{"compound": "C24H22CoN8O4S2", "space_group": "P-1, no. 2", "method": "r2SCAN+rVV10", "hole effective density of states (Nv) at 300 K [per cm³]": 6.7e+20, "spacing between the uppermost valence band and the next one of like spin [eV]": 0.05, "magnitude of the VBM offset between spin channels [eV]": 0.34}
{"compound": "CsTlMoBr6", "space_group": "P-31c", "method": "r2SCAN+U+rVV10", "hole effective density of states (Nv) at 300 K [per cm³]": 9.5e+20, "spacing between the uppermost valence band and the next one of like spin [eV]": 0.00, "magnitude of the VBM offset between spin channels [eV]": 0.77}
{"compound": "SrPuO3", "space_group": "Pnma", "method": "r2SCAN meta-GGA", "hole effective density of states (Nv) at 300 K [per cm³]": 8.8e+19, "spacing between the uppermost valence band and the next one of like spin [eV]": 0.00, "magnitude of the VBM offset between spin channels [eV]": 2.04}
{"compound": "CsK2Yb(PO4)2", "space_group": "P-3m1", "method": "r2SCAN meta-GGA", "hole effective density of states (Nv) at 300 K [per cm³]": 7.9e+20, "spacing between the uppermost valence band and the next one of like spin [eV]": 0.00, "magnitude of the VBM offset between spin channels [eV]": 0.14}